First-principles data

With r2SCAN meta-GGA, we obtain for BiTiSbO6 [P-31c] an energy above the convex hull of 27 meV/atom, an atomization energy per atom of 5.04 eV per atom, a theoretical density of 6.70 g/cm^3 and a formation energy with SOC of -2.027 eV per atom. With r2SCAN meta-GGA, we obtain for La2NiIn8 [P4/mmm] a L* of 86, a CIELAB a* of -2, a CIELAB yellow-blue coordinate b* of 3 and a C*<sub>ab</sub> of 3. With HSE06 hybrid DFT, we obtain for Ti<sub>3</sub>Ni<sub>3</sub>PdAs<sub>4</sub> [Pm] a theoretical bandgap energy of 0.00 eV. With r2SCAN meta-GGA, we obtain for TbWN<sub>3</sub> [P2<sub>1</sub>/m] (remark: 4f levels left out) a theoretical E<sub>g</sub> (direct) of 2.11 eV, a theoretical E<sub>g</sub>^SOC of 2.03 eV and a theoretical lowest direct bandgap including spin-orbit interaction of 2.08 eV.